{"formula": "NaTl7U2O10", "sg": "P1", "xc": "r2SCANh", "ΔHf [eV per atom]": -1.9}
{"formula": "AgW19Te6Se32", "sg": "R3", "xc": "r2SCAN+rVV10", "ΔHf [eV per atom]": -0.5}
{"formula": "ScNiAs", "sg": "F-43m", "xc": "r²SCAN", "ΔHf [eV per atom]": -1.1}
{"formula": "Ca2La3Si3", "sg": "P6_3/mcm", "xc": "PBEsol", "ΔHf [eV per atom]": -0.6}